LiNb₄O₆ (lithium niobium oxide) in No. 47, neutral Li antisite on the Nb site (site 3 of 3), 33-site supercell, all Δμ = 0 relative to the elemental phases by PET-OMAD-S (machine-learned potential) => energy of formation 1.46 eV
Ti₃Ge (titanium germanide) in No. 223, neutral vacant Ge site, 32-atom simulation cell, Ge-rich chemical potentials by DFT-PBEsol => energy of formation 4.45 eV
InGaSTe in No. 187, neutral Te antisite on the S site, 32-site supercell, all Δμ = 0 relative to the elemental phases by HSE06+D3(BJ) (remark: doubtful: it includes the strain energy of another functional's geometry) => energy of formation 0.27 eV
BaFeO₆I in No. 149, neutral I self-interstitial, 27-site supercell, all Δμ = 0 relative to the elemental phases by r2SCAN+rVV10 (remark: not the ground state) => energy of formation 2.91 eV
double perovskite Ba₂LuSbO₆, neutral vacant Sb site, 40-site supercell, all Δμ = 0 relative to the elemental phases by DFT-PBEsol (remark: doubtful) => energy of formation 12.99 eV
Hf3Ti2W3C4 in P3m1, neutral W-on-Hf antisite (site 2 of 3), 48-atom cell, from the pure elements by DFT-r2SCAN (remark: doubtful: the cells may differ in a second way, such as a distortion that only some of them made, so their differences needn't come from the stated change) => energy of formation 0.34 eV
Ga3Al2As4Sb in Cm, neutral Ga vacancy (site 2 of 3), 30-atom cell, from the pure elements by DFT-HSE06 (remark: doubtful: it includes the strain energy of another functional's geometry) => energy of formation 4.28 eV
RhPtGa₄ intermetallic in No. 123, neutral Pt antisite on the Rh site, 48-site supercell, all Δμ = 0 relative to the elemental phases by DFT-HSE06 (remark: doubtful: it includes the strain energy of another functional's geometry) => energy of formation -0.34 eV
RhIn₂S₄ (rhodium indium sulfide) in No. 74, neutral vacant In site (4-fold site), 28-site supercell, all Δμ = 0 relative to the elemental phases by MS-B86bl (remark: doubtful: it includes the strain energy of another functional's geometry) => energy of formation 0.03 eV
Ti₂V₂GeSi in No. 99, neutral vacant Ge site, 24-site supercell, all Δμ = 0 relative to the elemental phases by DFT-HSE06 (remark: doubtful: it includes the strain energy of another functional's geometry) => energy of formation 4.34 eV
WMo₃S₂Te₆ in No. 8, neutral Mo antisite on the Te site (site 2 of 6), 24-site supercell, all Δμ = 0 relative to the elemental phases by DFT (LDA) (remark: doubtful: it includes the strain energy of another functional's geometry) => energy of formation 4.39 eV
Ga₇Te₁₀ (gallium telluride) in No. 155, neutral vacant Te site (site 1 of 5), 34-atom simulation cell, Ga-rich chemical potentials by AM05 (remark: doubtful: it includes the strain energy of another functional's geometry) => energy of formation 2.11 eV
BaPd₈P₂ (barium palladium phosphide) in No. 12, neutral vacant Pd site (site 3 of 4), 33-site supercell, all Δμ = 0 relative to the elemental phases by r2SCAN+SOC (remark: doubtful: it includes the strain energy of another functional's geometry) => energy of formation 1.35 eV
InGaPAs in No. 3, neutral In antisite on the As site (site 2 of 2), 24-site supercell, all Δμ = 0 relative to the elemental phases by DFT-HSE06 (remark: doubtful: it includes the strain energy of another functional's geometry) => energy of formation 2.67 eV
RhPt₂Zn₄ intermetallic in No. 139, neutral interstitial N atom, 28-site supercell, all Δμ = 0 relative to the elemental phases by r2SCAN+D3(BJ) => energy of formation 2.38 eV
Hf₃ZrSe₇Te in No. 156, neutral vacant Hf site (site 2 of 3), 36-site supercell, all Δμ = 0 relative to the elemental phases by r2SCAN+D3(BJ) => energy of formation 8.27 eV
Ti₁₀Ga₃As₃ (titanium gallium arsenide) in No. 189, neutral vacant Ti site (next to 3 As, 3 Ga and 2 Ti), 48-site supercell, all Δμ = 0 relative to the elemental phases by DFT-PBEsol => energy of formation 2.32 eV
Au12AgIn3 in Amm2, neutral In-on-Au antisite (site 2 of 6), 32-atom cell, from the pure elements by r2SCAN+SOC (remark: doubtful: it includes the strain energy of another functional's geometry) => energy of formation -0.15 eV
Sc₁₀Ga₃Sb₃ (scandium gallium antimonide) in No. 189, neutral vacant Sc site (next to 3 Ga, 3 Sb and 8 Sc), 32-site supercell, all Δμ = 0 relative to the elemental phases by DFT-r2SCAN => energy of formation 2.05 eV
SnGeSi₄ in No. 119, neutral Ge antisite on the Sn site, 30-site supercell, all Δμ = 0 relative to the elemental phases by PET-MAD-S 1.6 (machine-learned potential) => energy of formation -0.41 eV
TiAgCu₄ intermetallic in No. 216, neutral vacant Ti site, 24-site supercell, all Δμ = 0 relative to the elemental phases by DFT-PBEsol => energy of formation 2.29 eV
In₂Al₅P₅As₂ in No. 160, neutral vacant As site (site 2 of 2), 42-site supercell, all Δμ = 0 relative to the elemental phases by PET-OMat-S (machine-learned potential) => energy of formation 3.66 eV
double perovskite Cs₂NaBiCl₆, neutral vacant Cl site, 30-site supercell, all Δμ = 0 relative to the elemental phases by DFT-PBEsol => energy of formation 2.96 eV
K₂Cu₃Se₄O₁₂ in No. 2, neutral vacant Cu site (site 1 of 2), 42-site supercell, all Δμ = 0 relative to the elemental phases by r2SCAN+D4 (remark: doubtful: it includes the strain energy of another functional's geometry) => energy of formation 2.98 eV
Ge₃Si₂ in No. 141, neutral vacant Ge site (next to 4 Ge), 30-atom simulation cell, Si-rich chemical potentials by DFT-PBEsol => energy of formation 2.65 eV
ScHf₆N₈ (scandium hafnium nitride) in No. 225, neutral vacant Hf site, 30-site supercell, all Δμ = 0 relative to the elemental phases by DFT-HSE06 (remark: doubtful: it includes the strain energy of another functional's geometry) => energy of formation 5.24 eV
ZnAl₂Se₄ (zinc aluminum selenide) in No. 111, neutral Se self-interstitial, 56-site supercell, all Δμ = 0 relative to the elemental phases by SG4 (remark: doubtful: it includes the strain energy of another functional's geometry) => energy of formation 1.62 eV
FrTl₂F₇ (francium thallium fluoride) in No. 65, neutral interstitial H atom, 30-site supercell, all Δμ = 0 relative to the elemental phases by DFT (LDA) (remark: doubtful: it includes the strain energy of another functional's geometry) => energy of formation 2.22 eV
Zr₈C₄O in No. 115, neutral vacant Zr site (site 1 of 4), 26-site supercell, all Δμ = 0 relative to the elemental phases by DFT-HSE06 (remark: doubtful: it includes the strain energy of another functional's geometry) => energy of formation 4.80 eV
Ba₂SrPd₄Sn₃ intermetallic in No. 115, neutral vacant Pd site (site 3 of 3), 30-site supercell, all Δμ = 0 relative to the elemental phases by DFT-PBEsol => energy of formation 0.98 eV
W₃Mo₄ intermetallic in No. 139, neutral vacant W site (next to 4 Mo and 4 W), 35-atom simulation cell, W-rich chemical potentials by DFT-PBEsol => energy of formation 3.29 eV
LaScAl₄ intermetallic in No. 12, neutral Sc antisite on the La site, 36-site supercell, all Δμ = 0 relative to the elemental phases by DFT-HSE06 (remark: doubtful: it includes the strain energy of another functional's geometry) => energy of formation 0.11 eV